Crystal & Space group & System & Functional & Remark & Result \\
\hline
single Ru atom on Se-deficient freestanding monolayer 1T-PtSe$_{2}$, with a closest pair of Se atoms removed from the top and bottom surfaces & - & at its final position after adsorption & r²SCAN+rVV10 & this method missed its lab check & distance from the sheet's mid-plane 1.30 Å \\
Ru(0001)/Si/Ru(0001) sandwich (hcp Ru, 7 Si atoms per nm²) & - & listed in order from bottom to top, close-packed rows aligned in plane & PBEsol + Landauer transport & the same calculation in r2SCAN missed its lab check on sharp joins of pure metals; an idealized interface; a lower structure may exist & specific resistance 0.756 fΩ m²; mean electron reflection probability 56.1 %; Landauer conductance per area 0.7420 ×10¹⁵ S/m² \\
Br-loss channel forming ZrCl$_{2}$⁻ in DEA to gaseous ZrCl$_{2}$Br & - & - & PBE0-D3(BJ)//ωB97X-D3(BJ) & not checked against measurements & thermochemical threshold energy at 0 K 3.29 eV \\
melt-quenched amorphous InGaZnO$_{4}$ (quench rate 3 K/ps) & - & O atom (bonded to 1 In, 1 Ga and 2 Zn; 3.38 Å from the defect) at interstitial H (charge -1; as a hydroxyl; nearest metals Ga at 2.4 Å, In at 2.6 Å, Ga at 2.7 Å, Ga at 2.9 Å and Zn at 3.1 Å) & HSE06 on r²SCAN geometries & such values missed their lab check; a learned potential made the glass; metals trap two of the electrons, and in HSE06 such forms are almost never as stable as charge +1 & quadrupole coupling C_Q of ¹⁷O 1.63 MHz \\
reaction Ru(tmm)(CO)3* → Ru(CO)3* + tmm* on Ru/Si-terminated CsCl-type RuSi(110) & - & tmm: trimethylenemethane & harmonic transition-state theory on rev-vdW-DF2 & this method missed its lab check on barriers; the saddle is mainly another motion than the bond's breaking & log10 of the forward rate constant in s⁻¹ (200 °C) -2.5; log10 of the forward rate constant in s⁻¹ (300 °C) 0.0; log10 of the forward rate constant in s⁻¹ (400 °C) 1.8; log10 of the backward rate constant in s⁻¹ (300 °C, per site at unit coverages) -16.7; log10 of the reaction probability per collision from the gas (300 °C) -12.8 \\
Ir self-diffusion along the coincidence interface of Ir(111) with N-terminated TiN(111) & - & lattices matched 16:13 by surface cells, in-plane rotation 13.9°, TiN lattice strained to fit by 0.8% and 0.8% & PBEsol & the same calculation in r2SCAN missed its lab check; an idealized interface & formation energy of the Ir vacancy 0.94 eV; formation energy of the Ir self-interstitial -0.25 eV \\
an O vacancy with added H near the interface of amorphous SiO2 on amorphous InGaZnO4 & - & 0.8 Å into the amorphous InGaZnO4 from interface 1 & HISS & one site in one model; the passivant doesn't stay bonded at the defect; includes a wider rearrangement of the stack; the same calculation in HSE06 missed its lab check & transition level above valence band of amorphous InGaZnO4 (+3/+1) 3.39 eV \\
RP-structured Ca$_{4}$Sn$_{3}$O$_{10}$ & - & stress-free P21/c crystal, undistorted RP cell directions, a no longer than b & r²SCAN+rVV10 & the Ruddlesden-Popper cell can't hold tilts that may lower it & lattice constant a 3.968 Å; lattice constant b 3.968 Å; lattice constant c 27.619 Å; volume per formula unit 217.28 Å³ \\
bare Rh(111) surface & - & C atom (bonded to 3 H and N; one of 2 alike) of intact adsorbed HNMe2, surface concentration Γ = 1.01 nm⁻² & RPBE ΔSCF on r²SCAN+rVV10 geometries & not checked against measurements & core-level C 1s binding-energy shift (relative to C bonded to 3 H and N in gaseous HNMe2, after adding the adsorbate-free surface's work function) -0.84 eV \\
fluorinated monoclinic HfO$_{2}$($\bar{1}$11) surface with 18.3 F atoms per nm² & - & one impact of a neutral 5 eV Cl atom, incident along the normal, on a line that passes 1.14 Å from F 1.0 Å above the top and 1.30 Å from Hf 0.5 Å below the top, slab at 0 K & r²SCAN molecular dynamics & not checked against measurements; the total energy wasn't well conserved; one trajectory, not a mean & kinetic energy of the reflected Cl 0.34 eV; share of its energy that the reflected Cl keeps 6.8 % \\
bare W(110) surface & - & Cl atom (in Cl2Si; bonded to Si) of reacted Si2Cl6 (split into ClSi (on W), Cl2Si (on W) and 3 × Cl (on W)), surface concentration Γ = 0.88 nm⁻² & r²SCAN ΔSCF on r²SCAN+rVV10 geometries & its lab check passed, but had no case like this; other products may be lower & core-level Cl 2p3/2 binding energy (from the Fermi level, calibrated to one measured line) 198.88 eV \\
zinc blende InP & F$\bar{4}$3m & $\mathrm{Gd_{In}}$ defect, defect conc. 1E20/cm³, charge 0 & PBEsol (partly with r²SCAN force constants) + T-matrix and Boltzmann transport & the same calculation in r2SCAN missed its lab check & lattice thermal conductivity at 300 K (with only the defect's mass change) 35.9 W/(m K); lattice thermal conductivity at 300 K (with only the defect's force-constant change) 20.6 W/(m K) \\
GaAs & F$\bar{4}$3m & under uniaxial compression along [110], all other stress components relaxed & r²SCAN & past the first instability in r2SCAN & transverse strain (perpendicular to the load and to [001], at 16% compressive strain) 1.8 %; transverse strain (perpendicular to the load and to [001], at 16.6% compressive strain) 2.4 %; transverse strain (perpendicular to the load and to [001], at 18% compressive strain) 4.0 % \\
β-Si$_{3}$N$_{4}$ & P6$_{3}$/m & $\mathrm{Zr_{Si}}$ defect, charge -1, spin 1/2, about Cs symmetry, nucleus: Si with 4 N at 1.65 to 1.75 Å, 3.06 Å from the atom with the most spin, mean of 2 alike & HSE06 & - & net spin on the atom (in its Voronoi cell) 0.012 electrons; net s spin on the atom (in its PAW sphere) 0.005 electrons; net p spin on the atom (in its PAW sphere) 0.007 electrons; net d spin on the atom (in its PAW sphere) 0.001 electrons \\
amorphous SiOCN with 11 at.% H (Si$_{40}$O$_{40}$N$_{18}$C$_{10}$H$_{14}$ model) & - & reaction Si-N + NH3 → Si-NH2 + H-N of one molecule with one Si-N bond, at one 1.75 Å bond picked for a low transition state and for a low product, with the attacked Si bonded to 2 O and 2 N, and the leaving N to 3 Si at angles of 125° and 126° to the bond & transition-state theory on r²SCAN+rVV10 & not checked against measurements; the glass is a bond-switching model; no tunnelling or back reaction & log10 of the prefactor in s⁻¹ (including the zero-point term, 25 °C) 11.6; log10 of the rate constant in s⁻¹ (once the molecule is beside the bond, 400 °C) 2.6; log10 of the rate per bond in s⁻¹ (in equilibrium with the gas at 1 bar, 400 °C) 1.2; log10 of the prefactor in s⁻¹ (including the zero-point term, 400 °C) 10.8; log10 of the rate constant in s⁻¹ (once the molecule is beside the bond, 900 °C) 5.8; log10 of the rate per bond in s⁻¹ (in equilibrium with the gas at 1 bar, 900 °C) 2.8 \\
heavily P-doped Si$_{3}$Ge (P-4m2, doping level 1.5×10²¹ cm⁻³, 4.17% of Si replaced) & - & ordered alloy, periodic array of neutral dopants, site beside 4 Si, at the undoped r2SCAN lattice, site symmetry -42m, no spin-orbit coupling & r²SCAN & the same calculation in HSE06 missed its lab check; another form is close in energy, and other methods may prefer it; the sampled k-points may miss some valleys & optical effective mass (undoped host with as many electrons in jellium) 0.461 m_e; unscreened plasma energy (undoped host with as many electrons in jellium) 2.12 eV \\